We ran PBEsol+U on Cu2 O3 Sr1 (No. 65) (remark: without LO-TO splitting) and found that its highest Γ-point phonon frequency is 590 cm-1.
When F6 Rh1 Y1 (No. 148) is calculated with r2SCAN (remark: without LO-TO splitting), the highest Γ-point phonon frequency is 608 cm-1.